## β-Si3N4 (P63/m), O substituting for N (site 2 of 2), 1 in 16
SevenNet-l3i5+D3(BJ) (machine-learned potential) results
ΔE<sub>sub</sub>: -1.0 eV

## Y<sub>2</sub>TaNbO<sub>8</sub> (C2, No. 5), N-for-O substitution (site 1 of 4), 1 in every 16 substituted
SevenNet-0 (machine-learned potential) results
ΔE<sub>sub</sub>: 4.9 eV

## RuIrO<sub>4</sub> (P-42<sub>1</sub>m, No. 113), Bi-for-Ru substitution, 1 in every 4 substituted
DFT (r2SCAN) results
ΔE<sub>sub</sub>: 1.7 eV

## Zn<sub>2</sub>SeTe (P3m1, No. 156), P-for-Se substitution (site 2 of 3), 1 in every 9 substituted
PET-OMAD-S (machine-learned potential) results
ΔE<sub>sub</sub>: 1.4 eV

## InGaSb<sub>2</sub> (P1, No. 1), Hg-for-In substitution (site 1 of 3), 1 in every 6 substituted
PBE+D3(BJ) results
remark: doubtful: it includes the strain energy of another functional's geometry
ΔE<sub>sub</sub>: 0.7 eV

## SnSi4C5 (P3m1), P substituting for C (site 3 of 5), 1 in 20
DFT (LDA) results
remark: doubtful
ΔE<sub>sub</sub>: 1.5 eV

## InAlO3 (R32), Pb substituting for In, 1 in 8
MS2 results
remark: doubtful: it includes the strain energy of another functional's geometry
ΔE<sub>sub</sub>: 2.7 eV

## PbTe (Fm-3m, No. 225), Sb-for-Te substitution, 1 in every 16 substituted
PET-MAD-S 1.6 (machine-learned potential) results
ΔE<sub>sub</sub>: 0.9 eV

## Ba<sub>2</sub>HF<sub>3</sub> (R3m, No. 160), Se-for-F substitution (site 3 of 3), 1 in every 12 substituted
PBEsol+D3(BJ) results
remark: doubtful: it includes the strain energy of another functional's geometry
ΔE<sub>sub</sub>: 6.5 eV

## InGa<sub>3</sub>P<sub>4</sub> (R3m, No. 160), Te-for-P substitution (site 1 of 4), 1 in every 16 substituted
PET-OMat-S (machine-learned potential) results
ΔE<sub>sub</sub>: 0.7 eV

## TaTi<sub>3</sub>Si<sub>4</sub> (Pmmm, No. 47), Sn-for-Ta substitution, 1 in every 4 substituted
DFT-PBEsol results
ΔE<sub>sub</sub>: 1.7 eV

## WMo<sub>2</sub> (C2/m, No. 12), Nb-for-Mo substitution (next to 4 Mo and 4 W), 1 in every 24 substituted
DFT (r2SCAN) results
remark: doubtful: it includes the strain energy of another functional's geometry
ΔE<sub>sub</sub>: -0.4 eV